According to DFT (r2SCAN), the S₅TeZn₆ (100) surface in C2 (thickness t = 5.8 Å) has an electron affinity of 3.46 eV. At the DFT (r2SCAN) level, Hg substituting for Ga (site 2 of 6) in a sheet of Ga6Te5Se (1 in 18) (remark: doubtful) shows an electron affinity of 4.96 eV. According to DFT (r2SCAN), the CdS₄SeZn₄ (100) surface in I4̄m2 (thickness t = 7.8 Å) has an electron affinity of 3.66 eV. According to DFT (PBEsol), the AuGaSe₂ (010) surface in Pna2₁ (thickness t = 12.8 Å) has an electron affinity of 4.18 eV.